Simulation summary

According to r2SCAN+U+rVV10, GeW2O7 in P-1, no. 2 has a ΔHf of -2.0 eV atom⁻¹. At the r2SCAN meta-GGA level, In7Ge3 in P-3, no. 147 shows a ΔHf of 0.0 eV atom⁻¹. At the r2SCAN+rVV10 level, YRhS3 in Pnma shows a ΔHf of -1.5 eV atom⁻¹. At the r2SCAN+rVV10 level, AgAuCF6 in P-1, no. 2 shows a ΔHf of -1.5 eV atom⁻¹. According to r2SCAN+U, Na2WTcO6 in P21/c, no. 14 has a ΔHf of -2.1 eV atom⁻¹. According to r2SCAN+rVV10, NbVS3 in P6322, no. 182 has a ΔHf of -1.3 eV atom⁻¹. At the r2SCAN+rVV10 level, CuAu2TiSe4 in P21/m, no. 11 shows a ΔHf of -0.4 eV atom⁻¹. According to r2SCAN meta-GGA, Mg3Co4Ge3 in P21/m, no. 11 has a ΔHf of -0.1 eV atom⁻¹. At the r2SCAN meta-GGA level, SiB5C in Cm shows a ΔHf of 0.0 eV atom⁻¹. According to r2SCAN meta-GGA, MnFeGa2 in R-3m, no. 166 has a ΔHf of -0.2 eV atom⁻¹. At the r2SCAN meta-GGA level, HfNb2O5 in P-1, no. 2 shows a ΔHf of -3.0 eV atom⁻¹. At the r2SCAN+rVV10 level, AgCu2AsO4 in P1 shows a ΔHf of -0.9 eV atom⁻¹. According to r2SCAN meta-GGA, ScInN in P4/nmm, no. 129 has a ΔHf of -1.4 eV atom⁻¹. According to PBE0, monoclinic tridymite (silicon dioxide) in Cc, no. 9 has a ΔHf of -2.9 eV atom⁻¹. Experimentally, SiO2 (alpha, P3121) has a formation enthalpy of -910.94 kJ/mol (298 K). At the HSE06 hybrid DFT level, iron(III) oxide in C2/m, no. 12 shows a ΔHf of -1.7 eV atom⁻¹. Experiment gives Fe2O3 (hematite, R-3c) a formation enthalpy of -1.704 eV/atom (298 K). According to r2SCAN meta-GGA, Au2ScRuO6 in Pmma, no. 51 has a ΔHf of -1.3 eV atom⁻¹. According to r2SCAN+rVV10, KNaSe2 in P-421m, no. 113 has a ΔHf of -0.9 eV atom⁻¹. According to r2SCAN meta-GGA, Nb7Ge3 in P21/m, no. 11 has a ΔHf of -0.5 eV atom⁻¹. According to r2SCAN+U+rVV10, MnCrF7 in C2221, no. 20 has a ΔHf of -2.7 eV atom⁻¹. According to r2SCAN meta-GGA, NiCrO3 in R-3, no. 148 has a ΔHf of -1.8 eV atom⁻¹. At the r2SCAN meta-GGA level, TcPd5 in C2/m, no. 12 shows a ΔHf of 0.0 eV atom⁻¹. According to r2SCAN meta-GGA, Li2ZnS2 in P-4m2, no. 115 (non-spin-polarized) has a ΔHf of -1.2 eV atom⁻¹. According to r2SCAN+rVV10, Sr5P2O2 in Ima2, no. 46 has a ΔHf of -2.0 eV atom⁻¹. At the r2SCAN meta-GGA level, V2CuSn in P4/mmm, no. 123 shows a ΔHf of 0.0 eV atom⁻¹.